Q: What does rev-vdW-DF2 give for a Sb atom occupying a Sn lattice site (SbSn) in SnGeSe3 [P-31m, no. 162] (1-in-6 replacement)?
A: The electronic density of states near the Fermi level (within about 0.4 eV) is 0.319 states/eV per atom.

Task: estimate the AM05 result for a neutral Ag-on-Hf antisite defect (AgHf) in AgPt6Hf [P4/mmm, no. 123] (32-atom host supercell).
Answer: electronic density of states near the Fermi level (within about 0.4 eV) 0.853 states/eV per atom

Q: What does GFN1-xTB (tight binding) give for MoW2NbS8 [Pmm2, no. 25]?
A: The electronic density of states near the Fermi level (within about 0.4 eV) is 0.391 states/eV per atom.

Q: What does optB86b-vdW give for VSiC2 [P3m1, no. 156]?
A: The electronic density of states near the Fermi level (within about 0.4 eV) is 0.393 states/eV per atom.

Q: What does hybrid DFT (HSE06) give for a Ge atom occupying a Fe lattice site (GeFe) in cubic FeBaO3 (1-in-7 replacement)?
A: The electronic density of states near the Fermi level (within about 0.4 eV) is 0.015 states/eV per atom and the net spin magnetic moment per cell is 24 Bohr magnetons.

Task: estimate the DFT (r2SCAN) result for Pb substituting for Sn in LaAg4Sn [F-43m] (12.5% Pb).
Answer: electronic density of states near the Fermi level (within about 0.4 eV) 0.498 states/eV per atom

Task: estimate the DFT (r2SCAN) result for a Lu atom occupying an Y lattice site (LuY) (12-fold site) in Y4O [Pm-3m, no. 221] (1-in-32 replacement).
Answer: electronic density of states near the Fermi level (within about 0.4 eV) 1.173 states/eV per atom

Q: What does DFT (PBEsol) give for Hf substituting for Ti (site 3 of 3) in CrTi3TaC5 [R3m] (1 in 12) (remark: doubtful: the cells may differ in a second way, such as a distortion that only some of them made, so their differences needn't come from the stated change)?
A: The electronic density of states near the Fermi level (within about 0.4 eV) is 0.324 states/eV per atom, the net spin magnetic moment per cell is 0.000 Bohr magnetons and the largest single-site spin moment (m_max) is 0.000 Bohr magnetons.

Task: estimate the optPBE-vdW result for Ni4Ir2TiHfGe4 [I4mm, no. 107].
Answer: electronic density of states near the Fermi level (within about 0.4 eV) 0.878 states/eV per atom

Task: estimate the r2SCAN+SOC result for a Zn atom occupying an Ag lattice site (ZnAg) in Bi3Ag2Au3 [P6_3/mcm, no. 193] (1-in-8 replacement).
Answer: electronic density of states near the Fermi level (within about 0.4 eV) 0.377 states/eV per atom

Task: estimate the DFT (r2SCAN) result for a Sb atom occupying a Ge lattice site (SbGe) in Al3CuMg3Ge2 [P31m, no. 157] (1-in-6 replacement).
Answer: electronic density of states near the Fermi level (within about 0.4 eV) 0.246 states/eV per atom

Q: What does hybrid DFT (HSE06) give for a B atom occupying an O lattice site (BO) in Y2La2Ge2O [I4/mmm, no. 139] (1-in-5 replacement) (remark: doubtful: the average over energy may be far from the value at the Fermi level itself, and can even change the other way)?
A: The electronic density of states near the Fermi level (within about 0.4 eV) is 0.541 states/eV per atom.

Task: estimate the DFT (r2SCAN) result for Si substituting for Pd in B2 MnPd [Pm-3m] (1 in 16).
Answer: electronic density of states near the Fermi level (within about 0.4 eV) 0.472 states/eV per atom, net spin magnetic moment per cell 0.000 Bohr magnetons and largest single-site spin moment (m_max) 4.271 Bohr magnetons

Q: What does DFT (r2SCAN) give for a neutral Zr monovacancy (VZr) (14-fold site) in Fe2RuZr3 [P4/mmm, no. 123] (24-atom host supercell)?
A: The electronic density of states near the Fermi level (within about 0.4 eV) is 0.760 states/eV per atom, the electron spin polarization in an energy window around EF is -30.79 %, the net spin magnetic moment per cell is 9.369 Bohr magnetons and the largest single-site spin moment (m_max) is 2.422 Bohr magnetons.

Q: What does PBEsol+SOC give for VHf3 [Fm-3m, no. 225]?
A: The electronic density of states near the Fermi level (within about 0.4 eV) is 1.577 states/eV per atom, the largest single-site spin moment (m_max) is 1.607 Bohr magnetons and the max. abs. orbital moment on a single atom is 0.103 Bohr magnetons.

Task: estimate the DFT (r2SCAN) result for Ni substituting for Ti in MgTi2O4 [Fd-3m] (12.5% Ni).
Answer: electronic density of states near the Fermi level (within about 0.4 eV) 0.237 states/eV per atom, electron spin polarization in an energy window around EF -4.59 %, net spin magnetic moment per cell 4.023 Bohr magnetons and largest single-site spin moment (m_max) 1.656 Bohr magnetons

Task: estimate the hybrid DFT (HSE06) result for Ba2SrAu [P4/mmm].
Answer: electronic density of states near the Fermi level (within about 0.4 eV) 0.891 states/eV per atom

Task: estimate the DFT (r2SCAN) result for SmTlS2 [R-3m] (remark: doubtful: the cells may be in different spin or electronic states, so their differences needn't come from the stated change).
Answer: electronic density of states near the Fermi level (within about 0.4 eV) 0.814 states/eV per atom and electron spin polarization in an energy window around EF 84.41 %

Q: What does DFT (PBEsol) give for La2Sc2Ge2N [I4/mmm] (remark: doubtful: the average over energy may be far from the value at the Fermi level itself, and can even change the other way)?
A: The electronic density of states near the Fermi level (within about 0.4 eV) is 0.641 states/eV per atom.

Q: What does r2SCAN+rVV10 give for Mo6Ta2Ti [P-31m, no. 162]?
A: The electronic density of states near the Fermi level (within about 0.4 eV) is 0.659 states/eV per atom.

Task: estimate the DFT (r2SCAN) result for a neutral N vacancy (site 3 of 4) in V3Mo5N8 [P2/m] (32-atom cell).
Answer: electronic density of states near the Fermi level (within about 0.4 eV) 0.392 states/eV per atom

Q: What does DFT (r2SCAN) give for an Ir atom occupying a Pt lattice site (IrPt) in PtMg2Sr [R3m, no. 160] (1-in-8 replacement)?
A: The electronic density of states near the Fermi level (within about 0.4 eV) is 0.542 states/eV per atom.

Task: estimate the DFT (r2SCAN) result for a neutral Mo monovacancy (VMo) (8-fold site) in Mo3Ta2 [I4/mmm, no. 139] (25-atom host supercell).
Answer: electronic density of states near the Fermi level (within about 0.4 eV) 0.570 states/eV per atom

Task: estimate the DFT (r2SCAN) result for a Pb atom occupying a Ni lattice site (PbNi) in NiLaO3 [R-3c, no. 167] (1-in-8 replacement).
Answer: electronic density of states near the Fermi level (within about 0.4 eV) 0.251 states/eV per atom